Computed values

Within RPBE//rev-vdW-DF2, COOH adsorbed on Mo(110) precovered with 2.9 (CH3)3CN per nm² (1.75 nm² cell) (remark: the same calculation in rev-vdW-DF2 missed its lab check on clean surfaces; the clean surface's cell may differ in width) is found to have a change in E_ads with respect to the pristine surface (positive = less strongly bound) of 0.61 eV.
SiH4/RhSi(011) (MnP-type, b < a < c setting, Si-terminated) with 8.8 Cl/nm² preadsorbed (1.58 nm² cell) was studied in optB88-vdW//rev-vdW-DF2 (remark: the same calculation in rev-vdW-DF2 missed its lab check on clean surfaces; it binds differently on the clean surface), where its change in E_ads with respect to the pristine surface (positive = less strongly bound) equals 0.10 eV.